When B2 MnPt (Pm-3m) is calculated with DFT (PBEsol) (remark: not the ground state), the magnetization M is 2.19 μB/atom.